Calculated properties

Q: What does PBEsol ΔSCF on HSE06 geometries give for a Si atom (bonded to 3 O at 1.61 to 1.66 Å and 1 Si at 2.41 Å; 1.3 Å from the defect's centre; 3.6 Å into the amorphous SiO2 from the interface at the Si face (0001) of 4H-SiC) at an O vacancy (charge +2; 2.7 Å into the amorphous SiO2 from the interface at the Si face (0001) of 4H-SiC) in a stack of SiO₂ on polar 4H-SiC surfaces (remark: atoms' shifts narrowly missed their lab check; one small model of the interface; the frozen core made Si's shifts 12% too large in test molecules)?
A: The ΔE_B^final(Si 2p), screening term only, vs. the same atom without the defect is -0.48 eV.

Task: estimate the PBEsol ΔSCF on HSE06 geometries result for a Si atom (bonded to 3 Si at 2.34 to 2.44 Å; 2.1 Å from the defect's centre; 4.9 Å into the Si0.75Ge0.25 from the interface) at a Ge vacancy (charge -2; 6.3 Å into the Si0.75Ge0.25 from the interface) in a stack of SiO₂ on (001)-oriented Si₀.₇₅Ge₀.₂₅ strained to match the silicon lattice (remark: atoms' shifts narrowly missed their lab check; one small model of the interface; the alloy is an ordered stand-in; the frozen core made Si's shifts 12% too large in test molecules).
Answer: ΔE_B^final(Si 2p), screening term only, vs. the same atom without the defect -0.23 eV